DFT results

| Crystal | Space group | Case | Method | Result |
|---|---|---|---|---|
| PtV2S6 | C2/m, no. 12 | free-standing 2D crystal, thickness 1 layer | DFT-LDA | work function 5.73 eV |
| CdGa2Se2Te2 | C2, no. 5 | neutral v_Cd, 35-atom host supercell | r2SCAN meta-GGA | mean outward shift of the defect site's first shell of neighbours -0.269 Å; largest shift of a host atom 0.499 Å |